YNiIn [#189]
functional: DFT (r2SCAN)
E<sub>f</sub>: -0.55 eV atom⁻¹

MgMnTe<sub>2</sub> [#115], temperature: 300, mass of: Mg, mass: 112.4
functional: Boltzmann equation in r2SCAN, with Mg's mass set to 112.4
remark: without scattering by spins
b-axis lattice thermal conductivity at 300 K (BTE, r2SCAN) with the atomic mass of one element changed: 7.71 W/(m·K)
c-axis lattice thermal conductivity at 300 K from the Boltzmann transport equation in r2SCAN with the atomic mass of one element altered: 8.05 W/(m·K)

Ba<sub>2</sub>Ta<sub>5</sub>O<sub>9</sub> [#123]
functional: DFT (r2SCAN)
average volume per atom: 13.3 Å³ per atom

CuGaCr4Te8 [F-43m]
functional: Boltzmann equation in r2SCAN
fractional contribution of intermode tunnelling to κ<sub>ph</sub> at T = 300 K from the phonon Boltzmann equation in r2SCAN: 2.00 %
mean relative spectral width of the phonon modes at 300 K from Boltzmann transport theory at the r²SCAN level: 1.10 %